crystal  system  functional  remark  thermochemical threshold at 0 K [eV]
gas-phase electron-impact dissociative ionization BCl + e⁻ → Cl⁺ + B + 2e⁻  -  CCSD(T)//ωB97X-D3(BJ)  not checked against measurements  18.11
Br⁺ fragment ion production via e⁻ + MoBr$_3$ → MoBr$_2$ + Br⁺ + 2e⁻ in the gas phase  -  r²SCAN-D4//ωB97X-D3(BJ)  not checked against measurements  15.24
formation of the SiH$_3$O⁺/O⁻ ion pair (cation rearranged) in electron collisions with free SiH$_3$OO molecules  parent molecule: silylperoxyl radical  CCSD(T)//ωB97X-D3(BJ)  not checked against measurements  7.34
dissociation of an isolated IrO$_2$Cl molecule into IrOCl and O⁻ upon capture of a free electron  -  CCSD(T)//ωB97X-D3(BJ)  not checked against measurements; some of this molecule's thresholds have a large triples correction; spin-contaminated  3.44
gas-phase dissociative ionization e⁻ + c-C6H12 → C6H11⁺ (SMILES [CH]1CCCCC1) + H + 2 e⁻  parent molecule: cyclohexane  PBE0-D3(BJ)//ωB97X-D3(BJ)  -  11.01
the gas-phase dissociative ionization e⁻ + Mo(CO)2(CNMe) → Mo(CO)(CNMe)⁺ + CO + 2 e⁻  CNMe: methyl isocyanide  PBE0-D3(BJ)//ωB97X-D3(BJ)  not checked against measurements  8.47
gas-phase dissociative ionization e⁻ + AgCp → Ag + Cp⁺ + 2 e⁻  -  CCSD(T)//ωB97X-D3(BJ)  not checked against measurements  9.97
the gas-phase dissociative electron attachment e⁻ + Zn(OH)(hfac) → Zn(hfac)⁻ + OH  hfac: hexafluoroacetylacetonato  PBE0-D3(BJ)//ωB97X-D3(BJ)  not checked against measurements  1.63
the gas-phase ion-pair formation e⁻ + SiH3Br → SiH2Br⁺ + H⁻ + e⁻  -  ωB97M-V//ωB97X-D3(BJ)  not checked against measurements  10.79
reaction SnH$_3$(SiH$_3$)(g) + e⁻ → SnH$_3$(g) + SiH$_3$⁻(g)  -  r²SCAN-D4//ωB97X-D3(BJ)  not checked against measurements  1.37
gas-phase dissociative electron attachment e⁻ + MoCl5(NMe3) → MoCl4(NMe3) + Cl⁻  -  B2GP-PLYP-D3(BJ)//ωB97X-D3(BJ)  not checked against measurements  -1.76
the gas-phase dissociative electron attachment e⁻ + MeNHNH2 → CH3NHNH⁻ + H  parent molecule: methylhydrazine  ωB97M-V//ωB97X-D3(BJ)  not checked against measurements  3.56
gas-phase dissociative ionization e⁻ + TaMeCl4 → TaMeCl3 + Cl⁺ + 2 e⁻  -  B2GP-PLYP-D3(BJ)//ωB97X-D3(BJ)  not checked against measurements  16.83
the gas-phase dissociative electron attachment e⁻ + AsFBr → AsBr⁻ + F  -  PBE0-D3(BJ)//ωB97X-D3(BJ)  not checked against measurements  2.91
HfBr$_3$⁺ + Cl + 2e⁻ channel in electron ionization of gaseous HfClBr$_3$  -  PBE0-D3(BJ)//ωB97X-D3(BJ)  not checked against measurements  12.72
the gas-phase dissociative electron attachment e⁻ + ZrCl3(OCH2CF3) → ZrCl3⁻ + OCH2CF3  -  PBE0-D3(BJ)//ωB97X-D3(BJ)  not checked against measurements; a ground state's spin is unsure  3.54